reaction SiH3N(CH3)2* → N(CH3)2* + SiH3* on Si-terminated tetragonal WSi2(112) precovered with 4.0 N(CH3)2 per nm², 1.24 nm² cell
functional: harmonic transition-state theory on rev-vdW-DF2
remark: this method missed its lab check on clean surfaces' barriers; only an estimate, as no saddle converged; may be too fast, as any rise to the separated fragments isn't counted
log10 of the forward rate constant in s⁻¹ (200 °C): -8.3
log10 of the forward rate constant in s⁻¹ (300 °C): -5.1
log10 of the forward rate constant in s⁻¹ (400 °C): -2.9
log10 of the reaction probability per collision from the gas (300 °C, if the layer doesn't block it): -18.5

CH3CH(CH3)NCCH3* → CH3CH(CH3)NCCH2* + H* step on a η2-CuAl(001) slab with Al/Cu termination, Miller indices referred to axes b < c < a
functional: harmonic transition-state theory on r2SCAN+rVV10//rev-vdW-DF2
remark: the same calculation in rev-vdW-DF2 missed its lab check on barriers
log10 of the forward rate constant in s⁻¹ (200 °C): 0.8
log10 of the forward rate constant in s⁻¹ (300 °C): 2.8
log10 of the forward rate constant in s⁻¹ (400 °C): 4.2
log10 of the backward rate constant in s⁻¹ (300 °C, per site at unit coverages): 4.6

the reaction MoO2Cl2* → MoOCl2* + O* on Mo(110) precovered with 7.1 CO per nm², 1.12 nm² cell
functional: harmonic transition-state theory on RPBE//rev-vdW-DF2
remark: it may split as it lands; may be too fast, as any rise to the separated fragments isn't counted
log10 of the forward rate constant in s⁻¹ (200 °C): 13.0
log10 of the forward rate constant in s⁻¹ (300 °C): 13.1
log10 of the forward rate constant in s⁻¹ (400 °C): 13.1

reaction Ni(iPr-amd)2* → Ni(CH3CH(CH3)NC(CH2)NCH(CH3)CH3)(iPr-amd)* + H* on Ni/Si-terminated NiSi(111) precovered with 3.9 CH3 per nm², 1.54 nm² cell, iPr-amd: N,N'-diisopropylacetamidinate
functional: harmonic transition-state theory on rev-vdW-DF2
remark: this method missed its lab check on clean surfaces' barriers; an adsorbed state may be short-lived; the surface itself rearranges; the layer rearranges into a higher form than its reference, and a lower one may exist; may be too fast, as any rise to the separated fragments isn't counted
log10 of the forward rate constant in s⁻¹ (200 °C): -6.8
log10 of the forward rate constant in s⁻¹ (300 °C): -4.3
log10 of the forward rate constant in s⁻¹ (400 °C): -2.6

the reaction Al(N(CH3)2)3* → Al(N(CH3)2)2* + N(CH3)2* on Al/Ni-terminated NiAl(110) precovered with 12.2 Al per nm², 1.64 nm² cell
functional: harmonic transition-state theory on RPBE//rev-vdW-DF2
remark: may be too fast, as any rise to the separated fragments isn't counted
log10 of the forward rate constant in s⁻¹ (200 °C): 5.5
log10 of the forward rate constant in s⁻¹ (300 °C): 6.6
log10 of the forward rate constant in s⁻¹ (400 °C): 7.5
log10 of the reaction probability per collision from the gas (300 °C): -7.6

the reaction Si3H8* → SiH3SiH2* + SiH3* on Si-terminated PtSi(011) (axes b < a < c) precovered with 5.1 F per nm², 1.58 nm² cell
functional: harmonic transition-state theory on optB88-vdW//rev-vdW-DF2
remark: the same calculation in rev-vdW-DF2 missed its lab check on clean surfaces' barriers; it may split as it lands; the barrier may be too high, as the path starts above the reactants' lowest state; the surface itself rearranges; the layer rearranges into a higher form than its reference, and a lower one may exist
log10 of the forward rate constant in s⁻¹ (200 °C): -22.0
log10 of the forward rate constant in s⁻¹ (300 °C): -15.8
log10 of the forward rate constant in s⁻¹ (400 °C): -11.5

decomposition of adsorbed Rh(CH2CHCH2)3 to adsorbed Rh(CH2CHCH2)2 and adsorbed CH2CHCH2 on Rh(211) with 7.9 preadsorbed O atoms per nm², 1.78 nm² cell
functional: harmonic transition-state theory on RPBE//rev-vdW-DF2
remark: may be too fast, as any rise to the separated fragments isn't counted; the reactant is unbound in this method, so this means little
log10 of the forward rate constant in s⁻¹ (200 °C): 10.9
log10 of the forward rate constant in s⁻¹ (300 °C): 11.4
log10 of the forward rate constant in s⁻¹ (400 °C): 11.8

the reaction IrO(MeCp)* → IrO* + (MeCp)* on Ir(111)
functional: harmonic transition-state theory on RPBE//rev-vdW-DF2
remark: an adsorbate's ring lies on the surface, and has nearly left its metal; the path may rise further; only an estimate, as no saddle converged
log10 of the forward rate constant in s⁻¹ (200 °C): 7.8
log10 of the forward rate constant in s⁻¹ (300 °C): 8.9
log10 of the forward rate constant in s⁻¹ (400 °C): 9.8

reaction Al(Me-amd)Cl2* → AlCl2* + Me-amd* on Al/Cu-terminated θ-CuAl2(101), Me-amd: N,N'-dimethylacetamidinate
functional: harmonic transition-state theory on RPBE//rev-vdW-DF2
log10 of the forward rate constant in s⁻¹ (200 °C): 8.8
log10 of the forward rate constant in s⁻¹ (300 °C): 9.4
log10 of the forward rate constant in s⁻¹ (400 °C): 9.9
log10 of the reaction probability per collision from the gas (300 °C): -9.6

CH2C(C)CH* → CH2CC* + CH* on D0₂₃ ZrAl3(110) (Al-terminated)
functional: harmonic transition-state theory on RPBE//rev-vdW-DF2
log10 of the forward rate constant in s⁻¹ (200 °C): -2.1
log10 of the forward rate constant in s⁻¹ (300 °C): 0.7
log10 of the forward rate constant in s⁻¹ (400 °C): 2.7
log10 of the backward rate constant in s⁻¹ (300 °C, per site at unit coverages): 3.6

RuCl2(CO)3* + Al* → RuCl(CO)3* + AlCl* over Ru(0001) at an Al precoverage of 13.2 per nm², 1.59 nm² cell
functional: harmonic transition-state theory on r2SCAN+rVV10//rev-vdW-DF2
remark: the same calculation in rev-vdW-DF2 missed its lab check on clean surfaces' barriers; an adsorbed state may be short-lived; it may split as it lands; the surface itself rearranges; the search may have missed a lower arrangement of the layer; only an estimate, as no saddle converged; may be too fast, as any rise to the separated fragments isn't counted
log10 of the forward rate constant in s⁻¹ (200 °C, per site at unit coverages): 10.0
log10 of the forward rate constant in s⁻¹ (300 °C, per site at unit coverages): 10.6
log10 of the forward rate constant in s⁻¹ (400 °C, per site at unit coverages): 11.1

surface reaction SiBr4(a) → SiBr3(a) + Br(a) on the Si termination of Mo3Si(110) in the presence of 11.8 preadsorbed Si atoms per nm², 1.35 nm² cell
functional: harmonic transition-state theory on r2SCAN+rVV10//rev-vdW-DF2
remark: the same calculation in rev-vdW-DF2 missed its lab check on clean surfaces' barriers; the saddle is mainly another motion than the bond's breaking
log10 of the forward rate constant in s⁻¹ (200 °C): 7.6
log10 of the forward rate constant in s⁻¹ (300 °C): 8.4
log10 of the forward rate constant in s⁻¹ (400 °C): 9.1
log10 of the reaction probability per collision from the gas (300 °C): -3.5